DFT results

ordered In₀.₇₅Al₀.₂₅P (space group P4̄3m)
functional: r2SCAN+rVV10
volumetric mass density: 4.27 g/cm3
formation energy with respect to competing phases: 9 meV per atom
cohesive energy: 3.67 eV/atom

AlCrCo₂ (space group Fm3̄m)
functional: r2SCAN
elastic shear modulus: 116 GPa
Young modulus: 295 GPa

Hf₅N₂ (space group C2/c)
functional: r2SCAN
absorption length at 30.4 nm (TDDFT): 4.9 nm
absorption length at 58.4 nm (TDDFT): 16.7 nm
reflectance at a wavelength of 30.4 nm from time-dependent density functional theory: 5.62 %
reflectance at a wavelength of 58.4 nm from time-dependent density functional theory: 8.1 %

InSbS₄ (space group P2/m)
functional: strained cells' stresses (r2SCAN+rVV10)
longitudinal elastic constant supplied to AMSET: 63 GPa

AsTeS₂ (space group P1)
functional: HSE06, with r2SCAN's spin-orbit correction
calculated photodiode band gap: 1.48 eV

ilmenite cadmium metastannate
functional: r2SCAN
lattice thermal conductivity along the most conductive direction at room temperature (BTE, r2SCAN): 9.29 W/mK
lattice thermal conductivity enhancement on isotopic purification at room temperature (r2SCAN): 1.48 %

AgZrF6 (space group I4/m)
functional: HSE06
remark: the magnetic order is undecided
maximum atomic magnetic moment μ_max: 0.69 μB
magnetisation μ0M: 0.00 T

orthorhombic bismuth orthovanadate
functional: r2SCAN
elastic shear modulus: 37 GPa
Young modulus: 97 GPa